Simulation summary

Within PET-MAD-S 1.6 (machine-learned potential), Zn₅Se₂Te₃ [R3m] (remark: without LO-TO splitting) is found to have a highest-frequency Γ mode without LO–TO splitting of 226 1/cm.
Within DFT-PBE, barium replacing potassium (BaK) (16-fold site) in K₃LiGe₄ [Pnma] (substituted fraction x = 1/12) (remark: doubtful: it includes the strain energy of another functional's geometry) is found to have a substitution energy E_sub of -0.22 eV.
A (100) slab of FeB-type HfSi (t_film = 6.9 Å) was studied in DFT-PBE, where its work function equals 2.90 eV.
Within DFT-PBEsol, a neutral vacancy on the oxygen sublattice (VO) (site 2 of 8) in Ge₂SnSiO₈ [P1] (36-atom supercell, elemental reference states) is found to have an E_form of 2.97 eV.
Within DFT-PBEsol, Ti₃Ni₃CdSi₂ [Amm2] is found to have a mass density of 6.630 g/cm³, a mean nearest-neighbour distance of 2.401 Å, a lattice constant a of 3.199 Å, a b of 11.46 Å, a c of 6.669 Å and a Cd–neighbour distance averaged over the 12 closest atoms of 2.789 Å.
Within DFT-PBEsol, a (110) slab of chalcopyrite CuGaSe₂ (t_film = 7.9 Å) is found to have an E_vac − E_CBM of 4.07 eV. In the lab, CuGaSe2 (I-42d) shows an electron affinity of 4 eV.
The (11-20) surface of Al2PAs [R3m] (7.9 Å film) was studied in HSEsol, where its calculated electronic band gap equals 1.86 eV.
Tin replacing titanium (SnTi) in Ba₂TiNbO₆ [P4/mmm] (substituted fraction x = 1/4) was studied in DFT-PBE, where its DOS near E_F (about ±0.4 eV) equals 0.227 states/eV per atom.
1T-TiSSe [P3m1] was studied in rev-vdW-DF2, where its average volume per atom equals 20.2 Å3/atom.
A (112̄0) slab of alpha-LiGaO₂ (t_film = 5.8 Å) was studied in WC, where its E_vac − E_CBM equals 3.45 eV.
A (0001) slab of D019 Ti₃Sn [P6₃/mmc] (t_film = 7.0 Å) was studied in DFT-PBEsol, where its DOS near E_F (about ±0.2 eV) equals 1.997 states/eV per atom.
A 2D form of HfSSe [P3m1] (4-layer-thick film) was studied in PBE+D3(BJ), where its calculated E_g^dir equals 1.517 eV.